First-principles data

Crystal & Symmetry & System & Functional & Remark & Result \\
\hline
Co4 Ge7 Hf4 & No. 139 & -1% (001) biaxial strain & DFT (PBE) & doubtful: the average over energy may be far from the value at the Fermi level itself, and can even change the other way & density of states within about 0.4 eV of the Fermi level 0.556 states/eV per atom \\
AuCuSn2 & C2/m & - & SCAN & - & density of states within about 0.4 eV of the Fermi level 0.323 states/eV per atom \\
Ge1 Mg1 N4 Pb2 & No. 40 & - & r2SCAN meta-GGA & - & density of states within about 0.4 eV of the Fermi level 0.249 states/eV per atom \\
ScTaInC & P-3m1 & P3m1 order with 0% unlike pairs & DFT (PBE) & - & density of states within about 0.4 eV of the Fermi level 0.422 states/eV per atom; energy relative to the P-6m2 order with 33% unlike pairs 80.14 meV/atom \\
Ir1 Ni2 Ru1 Si8 & No. 123 & - & r2SCAN meta-GGA & - & density of states within about 0.4 eV of the Fermi level 0.272 states/eV per atom \\
Ga1 Ta1 & No. 59 & in the TiTa lattice & DFT (PBE) & - & density of states within about 0.4 eV of the Fermi level 0.675 states/eV per atom \\
ordered Mo$_{0.5}$W$_{0.5}$N & No. 156 & - & r2SCAN meta-GGA & - & density of states within about 0.4 eV of the Fermi level 0.434 states/eV per atom; energy relative to the P-6m2 order with 12% unlike pairs -1.546 meV/atom \\
As1 Mn1 O3 & No. 160 & - & DFT (PBEsol) & - & density of states within about 0.4 eV of the Fermi level 0.153 states/eV per atom; spin polarisation near the Fermi level 93.52 %; largest spin moment on one atom 3.661 μB \\